Simulation summary

Formula & Case & Functional & Remark & Result \\
\hline
amorphous In-Ga-Zn-O (In:Ga:Zn = 5:1:3) & In atom (bonded to 5 O; to 6 O without the defect; 2.68 Å from the defect) at an O vacancy (charge +2; the missing O was bonded to 2 In and 2 Zn; nearest metals In at 2.4 Å, Zn at 2.5 Å, Zn at 2.5 Å, In at 2.7 Å and Zn at 3.0 Å) & HSE06 on r2SCAN geometries & such values missed their lab check, which had only other elements; a learned potential made the glass & nuclear quadrupole interaction constant C_Q(¹¹⁵In) 212 MHz \\
amorphous In-Ga-Zn-O (In:Ga:Zn = 2:1:3) & In atom (bonded to 6 O; 3.93 Å from the defect) at an O vacancy holding one H (charge -1; as H on metal; the missing O was bonded to 1 In, 1 Ga and 2 Zn; nearest metals In at 1.9 Å, Ga at 1.9 Å, Zn at 2.4 Å, Zn at 2.4 Å and Zn at 3.4 Å) & HSE06 on r2SCAN geometries & such values missed their lab check, which had only other elements; a learned potential made the glass; it may ionize in a larger cell; metals trap two of the electrons, and in HSE06 such forms are almost never as stable as charge +1 & nuclear quadrupole interaction constant C_Q(¹¹⁵In) 290 MHz \\
amorphous In-Ga-Zn-O (In:Ga:Zn = 10:1:1) & In atom (bonded to 6 O; 2.83 Å from the defect) at interstitial H (charge -1; as a hydroxyl; nearest metals In at 2.6 Å, In at 2.7 Å, In at 2.7 Å, In at 2.8 Å and In at 2.9 Å) & HSE06 on r2SCAN geometries & such values missed their lab check, which had only other elements; a learned potential made the glass; it may ionize in a larger cell; metals trap two of the electrons, and in HSE06 such forms are almost never as stable as charge +1 & nuclear quadrupole interaction constant C_Q(¹¹⁵In) -202 MHz \\
a-In$_{2}$O$_{3}$ & In atom (bonded to 6 O at 2.09 to 2.35 Å) (the lower in coupling of 2 such), defect-free, quenched sample 1 & LAK on r2SCAN geometries & such values missed their lab check, which had only other elements; a learned potential made the glass & nuclear quadrupole interaction constant C_Q(¹¹⁵In) -162 MHz \\
amorphous In-Ga-Zn-O (In:Ga:Zn = 3:1:2) & In atom (neighbours O at 2.06, 2.08, 2.08, 2.19 and 2.52 Å; nearest metal In at 3.01 Å; 2.3 Å from the defect) at an O vacancy (charge +2; the missing O was bonded to 1 In and 3 Zn; nearest metals Zn at 2.2 Å, In at 2.3 Å, Zn at 2.5 Å, Zn at 2.5 Å and Zn at 3.4 Å) & HSE06 on r2SCAN geometries & such values missed their lab check, which had only other elements; a learned potential made the glass & nuclear quadrupole interaction constant C_Q(¹¹⁵In) 384 MHz; η (EFG) 0.71 \\
a-InGaZnO$_{4}$ model prepared by cooling at 3 K/ps & In atom (bonded to 6 O; 3.48 Å from the defect) at an O vacancy holding one H (charge -1; as H on metal; the missing O was bonded to 2 In and 1 Zn; nearest metals Zn at 1.4 Å, Ga at 1.5 Å, In at 2.4 Å, Zn at 2.9 Å and Zn at 3.5 Å) & LAK on r2SCAN geometries & such values missed their lab check, which had only other elements; a learned potential made the glass; metals trap two of the electrons, and in HSE06 such forms are almost never as stable as charge +1 & nuclear quadrupole interaction constant C_Q(¹¹⁵In) -126 MHz \\
amorphous InGaO_x (In/Ga = 1/5) & In atom (with a share of the trapped electrons; neighbours O at 2.09, 2.21, 2.27 and 2.51 Å; nearest metal In at 2.77 Å; 4.6 Å from the defect) at interstitial H (charge -1; as a hydroxyl; nearest metals Ga at 2.4 Å, Ga at 2.7 Å, In at 2.7 Å, Ga at 2.9 Å and Ga at 3.6 Å) & r2SCAN & such values missed their lab check, which had only other elements; a learned potential made the glass; metals trap two of the electrons, and in HSE06 such forms are almost never as stable as charge +1; includes a lasting rearrangement of the glass & nuclear quadrupole interaction constant C_Q(¹¹⁵In) -386 MHz; η (EFG) 0.29 \\
amorphous In-Ga oxide (In:Ga = 1:2) & In atom (bonded to 5 O at 2.03 to 2.29 Å), defect-free, quenched sample 1 & r2SCAN with semicore states & such values missed their lab check, which had only other elements; a learned potential made the glass & nuclear quadrupole interaction constant C_Q(¹¹⁵In) 398 MHz \\
amorphous In-Ga-Zn-O (In:Ga:Zn = 4:1:1) & In atom (bonded to 5 O at 2.06 to 2.40 Å), defect-free, quenched sample 3 & LAK on r2SCAN geometries & such values missed their lab check, which had only other elements; a learned potential made the glass & nuclear quadrupole interaction constant C_Q(¹¹⁵In) -268 MHz \\
amorphous In-Ga-Zn-O (In:Ga:Zn = 5:1:6) & In atom (bonded to 5 O; 3.76 Å from the defect) at an O vacancy holding one H (charge +1; as H on metal; the missing O was bonded to 2 In and 2 Zn; nearest metals Zn at 2.2 Å, In at 2.2 Å, Zn at 2.6 Å, Zn at 2.6 Å and In at 2.7 Å) & LAK on r2SCAN geometries & such values missed their lab check, which had only other elements; a learned potential made the glass & nuclear quadrupole interaction constant C_Q(¹¹⁵In) 155 MHz \\
amorphous In-Ga-Zn-O (In:Ga:Zn = 2:1:1) & In atom (neighbours O at 2.10, 2.15, 2.19, 2.38 and 2.56 Å; H at 1.90 Å; nearest metal In at 3.02 Å; 1.9 Å from the defect) at interstitial H (charge -1; as H on metal; nearest metals In at 1.9 Å, In at 2.0 Å, Ga at 3.2 Å, Ga at 3.3 Å and In at 3.3 Å) & LAK on r2SCAN geometries & such values missed their lab check, which had only other elements; a learned potential made the glass; usually not the lowest form at this charge & nuclear quadrupole interaction constant C_Q(¹¹⁵In) -242 MHz; η (EFG) 0.49 \\
amorphous InZnO_x (In/Zn = 5/1) & In atom (bonded to 4 O; 2.54 Å from the defect) at interstitial H (charge -1; as a hydroxyl; nearest metals Zn at 2.1 Å, In at 2.5 Å, In at 2.5 Å, In at 2.6 Å and In at 3.2 Å) & LAK on r2SCAN geometries & such values missed their lab check, which had only other elements; a learned potential made the glass; it may ionize in a larger cell; metals trap two of the electrons, and in HSE06 such forms are almost never as stable as charge +1 & nuclear quadrupole interaction constant C_Q(¹¹⁵In) -341 MHz \\
amorphous InGaO_x (In/Ga = 3/1) & In atom (bonded to 6 O; 3.25 Å from the defect) at interstitial H (charge +1; as a hydroxyl; nearest metals In at 2.5 Å, In at 2.6 Å, In at 2.8 Å, In at 2.9 Å and In at 2.9 Å) & HSE06 on r2SCAN geometries & such values missed their lab check, which had only other elements; a learned potential made the glass & nuclear quadrupole interaction constant C_Q(¹¹⁵In) 187 MHz \\
amorphous InZnO_x (In/Zn = 1/1) & In atom (bonded to 4 O; to 5 O without the defect; 2.38 Å from the defect) at an O vacancy (charge 0; the missing O was bonded to 3 In and 1 Zn; nearest metals In at 2.0 Å, In at 2.4 Å, Zn at 2.6 Å, In at 2.8 Å and Zn at 3.4 Å) & HSE06 on r2SCAN geometries & such values missed their lab check, which had only other elements; a learned potential made the glass & nuclear quadrupole interaction constant C_Q(¹¹⁵In) 170 MHz \\
amorphous In-Zn oxide (In:Zn = 2:1) & In atom (bonded to 5 O at 2.01 to 2.31 Å), defect-free, quenched sample 1 & r2SCAN & such values missed their lab check, which had only other elements; a learned potential made the glass & nuclear quadrupole interaction constant C_Q(¹¹⁵In) -253 MHz; η (EFG) 0.35 \\
amorphous In-Ga-Zn oxide (In:Ga:Zn = 4:2:3) & In atom (bonded to 5 O; to 6 O without the defect; 2.47 Å from the defect) at an O vacancy (charge +2; the missing O was bonded to 2 In, 1 Ga and 1 Zn; nearest metals Ga at 2.0 Å, In at 2.1 Å, In at 2.5 Å, Zn at 2.6 Å and Zn at 3.2 Å) & r2SCAN & such values missed their lab check, which had only other elements; a learned potential made the glass & nuclear quadrupole interaction constant C_Q(¹¹⁵In) -134 MHz; η (EFG) 0.47 \\
amorphous In-Ga-Zn-O (In:Ga:Zn = 3:2:1) & In atom (bonded to 6 O at 2.13 to 2.33 Å), defect-free, quenched sample 2 & HSE06 on r2SCAN geometries & such values missed their lab check, which had only other elements; a learned potential made the glass & nuclear quadrupole interaction constant C_Q(¹¹⁵In) 187 MHz \\
amorphous In-Ga-Zn-O (In:Ga:Zn = 3:1:1) & In atom (bonded to 6 O; to 7 O without the defect; 2.66 Å from the defect) at an O vacancy (charge +2; the missing O was bonded to 2 In, 1 Ga and 1 Zn; nearest metals Zn at 2.1 Å, In at 2.4 Å, Ga at 2.5 Å, In at 2.7 Å and Zn at 3.3 Å) & r2SCAN & such values missed their lab check, which had only other elements; a learned potential made the glass; includes a lasting rearrangement of the glass & nuclear quadrupole interaction constant C_Q(¹¹⁵In) -376 MHz; η (EFG) 0.39 \\
amorphous InGaO_x (In/Ga = 1/1) & In atom (bonded to 5 O at 2.07 to 2.31 Å), defect-free, quenched sample 3 & LAK on r2SCAN geometries & such values missed their lab check, which had only other elements; a learned potential made the glass; the sign means little, as η is near 1 & nuclear quadrupole interaction constant C_Q(¹¹⁵In) 313 MHz \\
amorphous In-Ga-Zn-O (In:Ga:Zn = 2:2:1) & In atom (bonded to 6 O at 2.06 to 2.45 Å) (the higher in coupling of 2 such), defect-free, quenched sample 6 & r2SCAN & such values missed their lab check, which had only other elements; a learned potential made the glass & nuclear quadrupole interaction constant C_Q(¹¹⁵In) 341 MHz; η (EFG) 0.42 \\
amorphous In-Ga-Zn-O (In:Ga:Zn = 2:1:2) & In atom (bonded to 6 O; to 5 O without the defect; 3.02 Å from the defect) at an O vacancy (charge +2; the missing O was bonded to 3 In; nearest metals In at 2.2 Å, In at 2.9 Å, In at 3.0 Å, Zn at 3.1 Å and Ga at 3.6 Å) & LAK on r2SCAN geometries & such values missed their lab check, which had only other elements; a learned potential made the glass & nuclear quadrupole interaction constant C_Q(¹¹⁵In) -306 MHz \\
amorphous InZnO_x (In/Zn = 1/2) & In atom (bonded to 6 O at 2.13 to 2.26 Å), defect-free, quenched sample 2 & r2SCAN & such values missed their lab check, which had only other elements; a learned potential made the glass & nuclear quadrupole interaction constant C_Q(¹¹⁵In) 143 MHz; η (EFG) 0.69 \\